Calculated properties

Formula	Symmetry	Case	Theory	Result
PtNi3Ge2Si2	No. 6	(001) biaxial strain, ε = +0.75%	SevenNet-l3i5 (machine-learned potential)	cell volume per atom 13.8 A^3/atom
CsCl-type CoSi	Pm-3m	-	LDA	density of states N(E) averaged over approximately EF ± 0.2 eV 0.878 states/eV per atom; average Fermi velocity 2.483 10⁵ m/s; degree of spin polarisation around EF -52.91 %; largest on-site spin moment 0.462 μB
InGa2AlAs4	P-4m2	-3.6% uniaxial strain along [100]	PW91	cell volume per atom 24.6 A^3/atom
PtGe4Se2Te3	No. 8	-	PET-MAD-S 1.6 (machine-learned potential)	compression modulus 49 GPa